{"compound": "Sb2TeSe2", "space_group": "R3m, no. 160", "method": "HSE06+D3", "energy of formation [eV/atom]": -0.23}
{"compound": "RhI3", "space_group": "C2/m, no. 12", "expt.": "formation enthalpy -40 kcal/mol (298 K)", "method": "r²SCAN+rVV10", "energy of formation [eV/atom]": -0.35}
{"compound": "NaCo2Ga3", "space_group": "Cmcm, no. 63", "method": "r2SCAN meta-GGA", "energy of formation [eV/atom]": -0.15}
{"compound": "Ru2Ir", "space_group": "Cmcm, no. 63", "method": "r2SCAN meta-GGA", "energy of formation [eV/atom]": -0.05}
{"compound": "Ta4Ni9Cu3", "space_group": "Pmm2", "method": "DFT (PBEsol)", "energy of formation [eV/atom]": -0.28}
{"compound": "CaMg8Hg15Cd8S32", "space_group": "I-4", "method": "HSEsol", "energy of formation [eV/atom]": -0.77}
{"compound": "In2SnTe", "space_group": "I-42d, no. 122", "method": "HSE06+D3", "energy of formation [eV/atom]": -0.13}
{"compound": "SrBi2", "space_group": "P21/m", "method": "r²SCAN+rVV10", "energy of formation [eV/atom]": -0.73}
{"compound": "V2RuN", "space_group": "P6_3/mmc, no. 194", "method": "r2SCAN meta-GGA", "energy of formation [eV/atom]": -0.80}
{"compound": "ScIrO4", "space_group": "P21/c", "method": "r²SCANh", "energy of formation [eV/atom]": -2.04}
{"compound": "Pb8In15SbO40", "space_group": "Cm, no. 8", "method": "r2SCAN meta-GGA", "energy of formation [eV/atom]": -1.46}
{"compound": "orthorhombic MgGeN2", "space_group": "Pna21", "method": "r2SCAN meta-GGA", "energy of formation [eV/atom]": -0.73}
{"compound": "Pr3PdPt8", "space_group": "R3m, no. 160", "method": "r2SCAN meta-GGA", "energy of formation [eV/atom]": -0.96}
{"compound": "Zr3Ta2Ga3", "space_group": "P6_3/mcm, no. 193", "method": "r²SCAN+rVV10", "energy of formation [eV/atom]": -0.55}
{"compound": "Bi7Ta3O18", "space_group": "P1, no. 1", "method": "r2SCAN meta-GGA", "energy of formation [eV/atom]": -2.02}
{"compound": "Nb3AlC", "space_group": "Cmcm, no. 63", "method": "DFT (PBEsol)", "energy of formation [eV/atom]": -0.48}